Task: estimate the DFT-PBEsol result for Pb2STe (space group R-3m) (R3m order with 50% unlike pairs).
Answer: energy difference ΔE with respect to the R-3m arrangement having 25% dissimilar-atom pairs -1.200 meV/atom